Computed values

crystal & case & method & remark & result \\
\hline
SiH$_{2}$I$_{2}$* dissociating to SiH$_{2}$I* + I* on Ni/Si-terminated NiSi(111) at 1.9 acac/nm² & 1.54 nm² cell, acac: acetylacetonate & rev-vdW-DF2 & not checked against measurements & reaction energy (each species adsorbed separately) -1.31 eV \\
splitting of surface-bound RhCl into adsorbed rhodium and chlorine atoms on Rh(100) & - & optB88-vdW//rev-vdW-DF2 & this method puts whole depositions too far uphill & reaction energy (each species adsorbed separately) -0.20 eV \\
breakdown of CCHCHC(O)CCHCHC already adsorbed on platinum (111) into CCHCHCO* and CCHCHC* & - & r²SCAN+rVV10//rev-vdW-DF2 & not checked against measurements & reaction energy (each species adsorbed separately) -0.54 eV \\
surface reaction cyclo[CH$_{2}$CH$_{2}$CH$_{2}$CH$_{2}$CH$_{2}$CH$_{2}$CH$_{2}$CH]* -> cyclo[CH$_{2}$CH$_{2}$CH$_{2}$CH$_{2}$CH$_{2}$CH$_{2}$CHCH]* + H* on the (001) face of η2-CuAl, Al/Cu-terminated, in the b < c < a setting & - & r²SCAN+rVV10//rev-vdW-DF2 & not checked against measurements & reaction energy (each species adsorbed separately) 0.30 eV \\
the reaction W(CH3)* → W* + CH3* on Si-terminated tetragonal WSi2(112) precovered with 4.8 CH per nm² & 1.24 nm² cell & rev-vdW-DF2 & this method puts whole depositions too far uphill; the surface itself rearranges; the layer rearranges into a higher form than its reference, and a lower one may exist & reaction energy (each species adsorbed separately) -0.25 eV \\
amorphous SiO2 with 4.1 OH per nm² & reaction O-H* + O-SiMe(OMe)2* → (O)2SiMe(OMe)* + MeOH (later ligand exchange; following O-H* + SiMe(OMe)3 → O-SiMe(OMe)2* + MeOH; the grafted Si is bonded to one O of the surface), 1.45 nm² cell & rev-vdW-DF2//r²SCAN+rVV10 & not checked against measurements; one patch of a glass that a learned potential made & reaction energy (to the separated products) 0.66 eV; reaction energy (to the adsorbed products, before desorption) 0.33 eV; desorption energy of the gaseous product 0.33 eV \\
amorphous GeSe2 & reaction Se-Se + CH3OH → Se-OCH3 + H-Se of one molecule with one Se-Se bond, at one 2.34 Å bond picked as typical, with the attacked Se bonded to 1 Se and 1 Ge, and the leaving Se to 1 Se and 1 Ge at an angle of 98° to the bond & rev-vdW-DF2 on r²SCAN+rVV10 geometries & the same calculation in r2SCAN+rVV10 missed its lab check on reaction energies; a learned potential made the glass; counted from a lower form of the glass & reaction energy (from the free gas and the empty glass, negative if favourable) 0.99 eV \\
the reaction HCOOH* → HCOO* + H* on Ir(111) precovered with 1.9 (Cp) per nm² & 1.61 nm² cell & optB88-vdW//rev-vdW-DF2 & not checked against measurements; the layer has a lower arrangement that the search missed & reaction energy (each species adsorbed separately) -0.76 eV \\